DFT results

m-hafnium dioxide, Si-H pair (Si_Hf–Hᵢ), net magnetization 0 μB (q = +1), 1 μB (q = 0) / DD-r2SCAN (remark: one charge is never the lowest (negative U); the host also self-traps holes; such values missed their lab check) / vertical photoluminescence energy for hole capture at charge 0: 1.85 eV
a-GaZnO (Ga:Zn = 1:1), Ga atom (bonded to 4 O; 3.62 Å from the defect) at an O vacancy with one H 2.2 Å away (charge -1; as H on metal; the missing O was bonded to 1 Ga and 3 Zn; the metals nearest to the vacant site are Zn at 1.5 Å, Zn at 1.9 Å, Zn at 2.1 Å, Ga at 2.3 Å and Ga at 3.4 Å) / LAK on r2SCAN geometries (remark: such values missed their lab check; a learned potential made the glass; the structure isn't a minimum in HSE06; metals trap two of the electrons) / gallium-71 quadrupolar coupling C_Q: 10.1 MHz
grain boundary diffusion of Bi along the Σ5 (310)[001] symmetric tilt grain boundary in fcc Cu / RPBE (remark: the same calculation in r2SCAN missed its lab check) / relative energy of the Bi interstitial or interstitialcy, referenced to the most stable Bi state there: 0.32 eV
single Al adatom on bare rutile TiO2(110), no chemical reaction with the support / HSE06+D3(BJ)//r2SCAN+rVV10 (remark: the same calculation in r2SCAN+rVV10 missed its lab check; an atom lies within the surface; the intact adatom is only metastable; the program warned about an electronic state; depends on the slab's thickness) / energy required to remove the adatom from the surface to vacuum as a free atom: 4.77 eV
a-InZnO (In:Zn = 2:1), In atom (bonded to 6 O at 2.10 to 2.23 Å), quenched, defect-free, sample ID 3 / r2SCAN with semicore states (remark: such values missed their lab check, which had only other elements; a learned potential made the glass) / ¹¹⁵In NQCC (C_Q): 191 MHz
rhodium (111) surface, bare before adsorption, with 12.1 × 10¹⁴ Cl atoms/cm² adsorbed, reaction 1/2 Cl2(g) → Cl(surface), 0.75 nm² supercell / rev-vdW-DF2//r2SCAN+rVV10 (remark: r2SCAN+rVV10 missed its lab check; a rebuilt layer, which a real surface needn't reach; r2SCAN+rVV10's magnetism here may be an artefact) / average reaction energy from zero to this coverage: -1.39 eV / coverage-averaged reaction energy, 8.0 nm⁻² → this coverage: -0.61 eV
α-aluminium oxide, Au replacing Al, charge +1, spin 1/2, about C1 symmetry, nucleus: O with 3 Al at 1.82 to 1.95 Å and 1 Au at 2.10 Å, 2.1 Å from the atom with the most spin / HSE06 / smallest-magnitude principal value of the ¹⁷O hyperfine tensor: -45.0 MHz / intermediate-magnitude principal value of the ¹⁷O hyperfine tensor: -45.2 MHz / largest-magnitude principal value of the ¹⁷O hyperfine tensor: -157 MHz / core-polarization contribution to the ¹⁷O isotropic hyperfine coupling constant: 30.7 MHz
reaction Si2H6* + Cl* → SiH3SiH2* + HCl* on Si-terminated IrSi(011) (axes b < a < c) precovered with 8.9 Cl per nm², supercell area of 1.57 nm² / rev-vdW-DF2 (remark: not checked against measurements) / energy change of the surface reaction, each species adsorbed on its own: -0.83 eV
gas-phase dissociative electron attachment e⁻ + NbF5(SMe2) → NbF5⁻ + Me2S / B2GP-PLYP-D3(BJ)//ωB97X-D3(BJ) (remark: not checked against measurements) / thermodynamic energy threshold E_thr at 0 K: -0.88 eV
tetragonal rutile stannic oxide, Pd replacing Sn, net magnetization 0 μB (q = 0), 1 μB (q = -1) / HISS (remark: such values missed their lab check) / vertical absorption energy for exciting an electron from the defect at charge -1 to the conduction band: 2.11 eV / vertical photoluminescence energy for hole capture at charge -1: 1.94 eV
a-InZnO (In:Zn = 1:2), Zn atom (bonded to 4 O at 1.91 to 2.00 Å), quenched, defect-free, sample ID 3 / LAK on r2SCAN geometries (remark: such values missed their lab check; a learned potential made the glass) / nuclear quadrupole coupling constant C_Q of ⁶⁷Zn: -17.1 MHz
N vacancy near the interface of Si₃N₄ deposited on the polar faces of Al₀.₂₅Ga₀.₇₅N, 1.4 Å into the Al₀.₂₅Ga₀.₇₅N from interface 1, the metal face, (0001), of Al₀.₂₅Ga₀.₇₅N against Si₃N₄, site bonded to 4 Ga / HSE06 (remark: one site in one model) / net spin moment, q = +1: 0.00 Bohr magnetons / nearest Ga–Ga spacing across the vacancy for q = +1: 2.98 Å